Calculated properties

* orthorhombic GaFeMn(210) surface in Pnma, orthorhombic: RPBE (remark: on (210), next to Fe, Ga and Mn) barrier to splitting gaseous N2 in RPBE 1.53 eV, transition-state energy for splitting N2 in RPBE 1.53 eV, energy of N2's fragments side by side in RPBE -0.02 eV
* Co5Al6 in Immm, (100) surface: RPBE (remark: on (100), next to Al and Co) barrier to splitting gaseous N2 in RPBE 1.37 eV, barrier to splitting adsorbed N2 in RPBE 2.11 eV, transition-state energy for splitting N2 in RPBE 1.366 eV, energy of N2's fragments side by side in RPBE -0.29 eV
* orthorhombic Sn8Mn11(001) surface in Pnma, orthorhombic: RPBE (remark: on (001), next to Mn) barrier to splitting gaseous N2 in RPBE 1.45 eV, barrier to splitting adsorbed N2 in RPBE 1.71 eV, transition-state energy for splitting N2 in RPBE 1.451 eV
* orthorhombic NiSr2Ge3(010) surface in Fmmm, orthorhombic: RPBE (remark: on (010), next to Ge, Ni and Sr) barrier to splitting gaseous N2 in RPBE 2.63 eV, barrier to splitting adsorbed N2 in RPBE 2.94 eV, transition-state energy for splitting N2 in RPBE 2.626 eV, energy of N2's fragments side by side in RPBE 1.36 eV
* trigonal AlMo2(01-11) surface in P-3m1, trigonal: RPBE (remark: on (01−11), next to Al and Mo) barrier to splitting gaseous N2 in RPBE 0.36 eV, barrier to splitting adsorbed N2 in RPBE 1.01 eV, transition-state energy for splitting N2 in RPBE 0.357 eV, energy of N2's fragments side by side in RPBE -1.66 eV
* TmPtGa in Pnma, (101) surface: RPBE (remark: on (101), next to Ga and Tm) barrier to splitting gaseous N2 in RPBE 1.47 eV, barrier to splitting adsorbed N2 in RPBE 1.72 eV, transition-state energy for splitting N2 in RPBE 1.474 eV
* tetragonal Al5Fe9La6(001) surface in I4/mcm, tetragonal: RPBE (remark: on (001)) barrier to splitting gaseous N2 in RPBE 0.00 eV
* orthorhombic ordered W0.5Mo0.5(010) surface in Cmmm, orthorhombic: RPBE (remark: on (010), nearest to Mo) barrier to splitting gaseous N2 in RPBE 0.05 eV